Calculated properties

[DD-r²SCAN + one-dimensional multiphonon theory with HSE06 coupling] Si, indium-gold pair (In_Si–Au_Si), spin-polarized, total moment 2 μB at charge state 0 and 1 μB at charge state -1 (remark: the spin is unsure; from an extrapolated curve; other routes probably dominate; such values missed their lab check badly, and real capture can be far faster): direct NMP electron capture cross section, 300 K, charge state 0 = 3.5e-20 cm²
[HSE06 + one-dimensional multiphonon theory] wurtzite GaN [P63mc], interstitial O, net spin 1 μB at charge -1 and 0 μB at charge -2, in a metastable form at charge -1 (remark: one charge is never the lowest (negative U); the carrier changes its orbital on the way; depends on where the coupling is taken; such values missed their lab check badly, and real capture can be far faster): direct NMP electron capture cross section, 300 K, charge state -1 = 1.3e-18 cm², direct NMP electron capture cross section, 150 K, charge state -1 = 3.7e-19 cm², direct NMP electron capture cross section, 450 K, charge state -1 = 2.2e-18 cm², electron capture coefficient C_n at room temperature by direct multiphonon capture, initial charge state -1 = 3.4e-11 cm³/s, activation energy of the electron capture cross-section near 300 K, charge state -1 = 0.04 eV
[HISS + one-dimensional multiphonon theory with HSE06 coupling] monoclinic HfO2, vacancy-niobium pair (Vac_O–Nb_Hf), 3-fold Hf-coordinated O site, mean distance 2.08 Å, total magnetic moment 1 μB for q = +2 and 0 μB for q = +1 (remark: a lower electronic state was found; from an extrapolated curve; other routes probably dominate; depends on where the coupling is taken; such values missed their lab check badly, and real capture can be far faster): direct NMP electron capture cross section, 300 K, charge state +2 = 2.1e-16 cm²
[HSE06 + one-dimensional multiphonon theory] zinc-blende SiGe [F-43m], interstitial F, an ordered alloy, net spin 0 μB at charge +1 and 1 μB at charge 0 (remark: the same atoms are lower as another defect; one charge is never the lowest (negative U); from an extrapolated curve; near or past the s-wave limit, so it only shows fast capture; such values missed their lab check badly, and real capture can be far faster): direct NMP electron capture cross section, 300 K, charge state +1 = 5.9e-13 cm², direct NMP electron capture cross section, 150 K, charge state +1 = 1.3e-12 cm², direct NMP electron capture cross section, 450 K, charge state +1 = 3.4e-13 cm², electron capture coefficient C_n at room temperature by direct multiphonon capture, initial charge state +1 = 1.2e-05 cm³/s, activation energy of the electron capture cross-section near 300 K, charge state +1 = -0.03 eV